Computed values

Compound & Symmetry & System & Functional & Result \\
\hline
Au & Fm-3m, no. 225 & (001) plane strained biaxially by +4.5%, remaining dimensions unchanged & SevenNet-0 (machine-learned potential) & E(ε) − E(0) 52.56 meV per atom; mean biaxial stress (tension positive) 9.110 GPa \\
GeSi3O8 & Cmmm, no. 65 & - & GGA-PBE & E_form -2.3 eV atom⁻¹ \\
GaB2N3 & C2/m, no. 12 & - & HSE06 & calculated minimum direct band gap 3.910 eV \\
Ge2C3 & R3m & at 8 GPa & LDA & electronic density of states near the Fermi level (within about 0.2 eV) 0.155 states/eV per atom \\
AsAlNSb & P3m1 & on the lattice of InAlNSb & GGA-PBEsol & electronic density of states near the Fermi level (within about 0.2 eV) 0.336 states/eV per atom \\
Al3InN4 & P3m1, no. 156 & - & GLLB-SC & calculated minimum direct band gap 2.530 eV \\
TlMnAg2F7 & Imma, no. 74 & - & PBE+U & volume per atom 16 Å^3/atom \\
IrTi7Si8 & Pm, no. 6 & - & MACE-MPA-0 (machine-learned potential) & lowest q = 0 optical phonon frequency ν_opt (minus sign if imaginary) 62.94 cm⁻¹ \\